Computed values

Formula & Space group & Functional & Remark & Magnetic moment [μB/atom] \\
\hline
grattarolaite (Fe$_{3}$PO$_{7}$) & #160 & LDA & not the ground state & 1.36 \\